Relaxed structures from a DFT study of the aqueous cleavage of the Si-H bond of Si(GeH3)3-H (a cluster model of SiGe) by HF with H3O⁺; 3 further explicit waters, its parts already together

They can include metastable forms and fragments. Learned potentials proposed many of the starting structures.

The reactants' complex (1 F, 3 Ge, 20 H, 4 O and 1 Si atoms, charge +1, singlet), relaxed in B3LYP-D4 in a continuum of water:
29
pbc="F F F"
Ge -1.152 3.273 1.022
Si -1.029 0.971 0.39
Ge -1.492 -0.411 2.285
Ge -2.566 0.517 -1.382
H 0.347 0.68 -0.088
F 3.354 0.463 -0.101
O 2.291 -1.081 1.631
O 2.271 0.345 -2.205
O 0.917 -2.685 0.4
O 0.595 -1.768 -2.127
H -0.168 3.588 2.17
H -0.811 4.194 -0.169
H -2.576 3.618 1.504
H -2.782 0.05 2.993
H -1.678 -1.89 1.878
H -0.332 -0.342 3.304
H -2.377 1.504 -2.553
H -2.363 -0.914 -1.931
H -4.022 0.629 -0.884
H 2.852 0.419 -1.05
H 2.698 -0.438 0.969
H 1.736 -0.563 2.243
H 1.641 -1.793 1.08
H 1.743 1.146 -2.358
H 1.626 -0.414 -2.207
H 0.036 -2.763 0.804
H 0.764 -2.361 -0.529
H 0.812 -2.439 -2.795
H -0.335 -1.533 -2.295

The products' complex (1 F, 3 Ge, 20 H, 4 O and 1 Si atoms, charge +1, singlet), relaxed in B3LYP-D4 in a continuum of water:
29
pbc="F F F"
Ge 1.342 -1.197 -0.895
Si 0.968 -0.507 1.372
Ge 3.03 -0.179 2.547
Ge -0.515 -2.002 2.514
H -2.653 0.542 2.34
F 0.215 0.979 1.321
O -1.486 1.377 -2.216
O -2.518 -0.382 -0.643
O 0.212 2.744 -0.865
O -0.239 0.161 -4.119
H 2.413 -2.306 -0.896
H 0.056 -1.759 -1.532
H 1.846 -0.018 -1.751
H 2.769 0.364 3.966
H 3.76 -1.532 2.654
H 3.933 0.817 1.791
H -0.925 -1.427 3.884
H 0.22 -3.34 2.732
H -1.782 -2.262 1.677
H -1.947 -1.165 -0.571
H -0.813 1.942 -1.685
H -1.879 0.673 -1.585
H -0.984 0.9 -2.968
H -3.137 1.057 2.055
H -2.605 -0.053 0.268
H -0.105 3.635 -0.649
H 0.286 2.28 -0.009
H 0.663 -0.057 -3.832
H -0.127 0.717 -4.907
